Simulation summary

| crystal | space group | system | theory | remark | result |
|---|---|---|---|---|---|
| Rb3KZn2Ge2 | Pm, No. 6 | cesium incorporated on the rubidium sublattice (site 3 of 3), substitution level 1/12 | hybrid DFT (HSE06) | doubtful: it includes the strain energy of another functional's geometry | substitution energy 0.02 eV |
| TiTa2Mo | Immm, No. 71 | - | hybrid DFT (HSE06) | - | electronic density of states near the Fermi level (within about 0.4 eV) 0.890 states/eV per atom |
| Ir8Rh | - | (100) thin film, parent-cubic {110} orientation, thickness of about 8 Å, with replacement of the outermost iridium by gold | DFT-PBEsol | - | electronic density of states near the Fermi level (within about 0.2 eV) 1.272 states/eV per atom |
| Al4Ti3O12 | R-3, No. 148 | - | DFT (r2SCAN) | - | formation energy from the elements -3.31 eV per atom |
| BaPdInSn2 | - | (100) thin film, ~10 Å thick, indexed on the ordered crystal's axes, outermost In replaced by Cd | DFT (LDA) | doubtful | electronic density of states near the Fermi level (within about 0.2 eV) 0.431 states/eV per atom |
| MnCO3 (manganese carbonate) | P2/c, No. 13 | germanium incorporated on the carbon sublattice, substitution level 1/6 | r²SCAN+rVV10 | not the ground state | net spin magnetisation per cell 30 μB; largest single-site spin moment (m_max) 4.381 μB |
| Ga4AlN2As3 | R3m, No. 160 | - | BEEF-vdW | doubtful: it includes the strain energy of another functional's geometry | formation energy from the elements -0.14 eV per atom |
| TaNb3Mo (010) | P-1, No. 2 | slab thickness = 10.3 Å | DFT (r2SCAN) | - | workfunction 3.69 eV |
| YZnIn6 | P4/mmm, No. 123 | neutral zinc-on-yttrium antisite, pure-element reservoirs, 32-atom supercell | OFR2 | doubtful: it includes the strain energy of another functional's geometry | E_form 2.45 eV |
| RbBi2 | Fd-3m | Pb substituting for Bi, 1 in 16 | r²SCAN+rVV10 | doubtful: it includes the strain energy of another functional's geometry | substitution energy 0.42 eV |
| Fe2Co3NiPd2 | P-1 | - | DFT-PBEsol | - | electronic density of states near the Fermi level (within about 0.4 eV) 1.113 states/eV per atom; spin polarisation near the Fermi level -59.88 %; largest single-site spin moment (m_max) 2.667 μB |
| Be2SnSiP4 (100) | I-4, No. 82 | slab thickness = 5.2 Å | SCAN+rVV10 | doubtful: it includes the strain energy of another functional's geometry | surface energy per unit area 1.13 J/m² |
| 4H-SnS2 | P63mc | Mo substituting for Sn, 1 in 8 | DFT (r2SCAN) | - | net spin magnetisation per cell 2 μB; largest single-site spin moment (m_max) 1.367 μB |
| Ti3Nb2CN4 | C2/m, No. 12 | - | SCAN | doubtful: it includes the strain energy of another functional's geometry | formation energy from the elements -1.53 eV per atom |
| CoPt3 | Pm-3m | Pd substituting for Co, 1 in 8 | DFT (r2SCAN) | - | substitution energy 0.34 eV |
| ZnCdSn2Sb4 | I-4, No. 82 | - | DFT (r2SCAN) | - | formation energy from the elements -0.09 eV per atom |